1. In2 Sb2 Se1 Te5 (Pm, no. 6): PBE+D3(BJ) ρ_calc 6.598 g/cm3, avg. NN distance rNN 2.919 Å, lattice parameter along the a axis 7.306 Å, b 4.229 Å, c 10.00 Å, interaxial angle β in the conventional cell 104.3 deg
2. Ge1 Ta1 (P63/mmc, no. 194), P = 4 GPa, initial structure: wurtzite: GGA-PBEsol ρ_calc 10.13 g/cm3, avg. NN distance rNN 2.506 Å, min. NN distance for Ta 2.506 Å
3. Hg5 Mg3 Se2 Te6 (Cm, no. 8), fixed Mg3Cd5Se2Te6 cell: GGA-PBE calculated band-gap energy 0.0 eV
4. C1 Ga1 Sc3 (Pm-3m, no. 221): rev-vdW-DF2 ΔHf -0.7 eV atom⁻¹
5. C1 K4 Pb1 Se1 (R3m, no. 160): PET-OMat-S+D3(BJ) (machine-learned potential) single-crystal elastic constant C11 18.92 GPa, single-crystal elastic constant C12 12.47 GPa, single-crystal elastic constant C13 4.23 GPa, single-crystal elastic constant C33 15.96 GPa, single-crystal elastic constant C44 -7.96 GPa
6. In2 Mg1 O6 Si1 (P-6m2, no. 187): MACE-MPA-0 (machine-learned potential) single-crystal elastic constant C11 184.2 GPa, single-crystal elastic constant C12 184.2 GPa, single-crystal elastic constant C13 102.5 GPa, single-crystal elastic constant C33 145.8 GPa, single-crystal elastic constant C44 73.06 GPa
7. Sc2AlGaO6 (R3), -1.2% biaxial strain in the (0001) plane: HSE calculated band-gap energy 6.8 eV
8. Al1 Hf1 Nb1 Y1 (Pmm2, no. 25): GGA-PBE density of states within about 0.2 eV of the Fermi energy 1.225 states/eV per atom, mean Fermi velocity ⟨vF⟩ 2.706 10⁵ m/s
9. Al1 Mg1 O4 Sc1 (R3m, no. 160), biaxial ε∥ = +1%, (0001) plane: GGA-PBE low-frequency dielectric constant 14
10. Al3 As8 V3 (R3, no. 146): PET-OMat-S (machine-learned potential) K0 49 GPa
11. Al6 As1 P2 Sb3 (Cm, no. 8): HSE06@PBE calculated band-gap energy 1.0 eV
12. As1 Bi1 Mn2 (P-6m2, no. 187): RPBE volume 21 A^3/atom
13. V3Al (Pm-3n), spins ferromagnetic: r²SCAN+rVV10 density of states within about 0.2 eV of the Fermi energy 1.123 states/eV per atom, spin polarization P close to the Fermi level -31.17 %, max. atomic spin moment ms 0.510 Bohr magnetons
14. C1 Mo1 Nb1 Si1 (Pmm2, no. 25): r²SCAN calculated band-gap energy 0.0 eV
15. Al1 In1 S3 (C2/m, no. 12): GGA-PBEsol mean first-shell distance at the S site 2.448 Å
16. NaCl-type SrS: GGA-PBE (remark: without LO-TO splitting) highest phonon wavenumber at q = 0 (without LO–TO splitting) 173 cm-1 [measured: zone-centre TO phonon = 194 cm⁻¹ (NaCl type)]
17. Hf1 N5 Nb2 Zr2 (R3m, no. 160), biaxial ε∥ = +1.6%, (0001) plane: GGA-PBE density of states within about 0.2 eV of the Fermi energy 0.368 states/eV per atom, avg. in-plane stress (+ = tension) 6.072 GPa
18. V3Mn3Ga5 (P63/mmc): GGA-PBE ΔHf -0.1 eV atom⁻¹
19. Cd2 Mg1 S2 Se1 (P3m1, no. 156), biaxial ε∥ = -2.4%, (11-20) plane: GGA-PBEsol calculated band-gap energy 1.0 eV
20. Ge1 Hf1 O8 Si2 (Pmmm, no. 47): SevenNet-0 (machine-learned potential) ΔHf -2.5 eV atom⁻¹
21. S2 Sc1 Tl1 (P63/mmc, no. 194), biaxial ε∥ = -1.2%, (10-10) plane: GGA-PBE frequency of the lowest Γ-point optical mode (negative values denote imaginary frequencies) 33.42 cm-1, average high-frequency dielectric constant 8.750, directionally averaged long-wavelength refractive index 2.958
22. Cd6 S5 Se1 (P3m1, no. 156): PBE+rVV10L hole conductivity effective mass (directional harmonic mean) 0.339 m_e
23. Ir1 Mg1 O6 Sr2 (Fm-3m, no. 225), biaxial ε∥ = -3.6%, (001) plane: GGA-PBE (remark: not the ground state) total magnetic moment per atom 0.2 Bohr magnetons per atom
24. ZrSnO4 (C2), +1.5% biaxial strain in the (001) plane: DFT-LDA (remark: doubtful) hole conductivity effective mass (directional harmonic mean) 7.252 m_e
25. IrAl3 (R-3m), -2.4% uniaxial strain along [1-100]: vdW-DF-cx volume 15 A^3/atom
26. La5 O9 Y1 (P3m1, no. 156), biaxial ε∥ = -1.5%, (11-20) plane: GGA-PBE lattice parameter along the a axis 3.875 Å, c 18.14 Å, ρ_calc 6.428 g/cm3, avg. NN distance rNN 2.386 Å, shortest bond length from Y to its first coordination sphere 2.222 Å, largest Y–ligand distance in the first coordination shell 2.309 Å
27. Pb2 S1 Te3 Zn2 (Pm, no. 6): PET-OMAD-S (machine-learned potential) Hill-averaged shear modulus GH 16.83 GPa, E_VRH 43.97 GPa, polycrystalline Poisson's ratio ν (Hill average) 0.306, polycrystalline longitudinal sound velocity 2.966 km s⁻¹, polycrystalline transverse sound velocity 1.567 km s⁻¹, Debye temperature from elastic constants 169.6 K
28. HgCdSeTe (Pmm2), -4.5% biaxial strain in the (010) plane: Stillinger-Weber (force field) volume 29 A^3/atom
29. cubic LaAlO3, biaxial ε∥ = -1.5%, (110) plane: GW (G0W0 from PBEsol) calculated Eg^dir 4.885 eV [measured: unstrained LaAlO3 (perovskite, R-3c): band gap = 5.6 eV]
30. Ag1 Ba1 Ge1 Li1 Se4 (I-4, no. 82), uniaxial [001] strain of +1%: PET-MAD-S 1.6+D3(BJ) (machine-learned potential) volume 26 A^3/atom
31. Ge4 Ti1 V1 (F222, no. 22): r²SCAN ΔHf -0.2 eV atom⁻¹
32. F2 O1 Sb2 Sr2 Ti2 (I4/mmm, no. 139), biaxial ε∥ = +0.5%, (001) plane: GGA-PBE density of states within about 0.2 eV of the Fermi energy 0.402 states/eV per atom, strain energy 0.396 meV/atom, avg. in-plane stress (+ = tension) 0.722 GPa